crystal & case & method & remark & (+3/0) charge transition level above the VBM of amorphous InGaZnO4 [eV] & (+2/0) charge transition level above the VBM of amorphous InGaZnO4 [eV] \\
\hline
oxygen-vacancy–sulfur complex near the amorphous SiO2/amorphous InGaZnO4 interface (model no. 2) & depth in a-SiO2 = 0.4 Å, relative to interface 1 & HISS & one site in one model; includes a wider rearrangement of the stack; the same calculation in HSE06 missed its lab check & 1.59 & 1.54 \\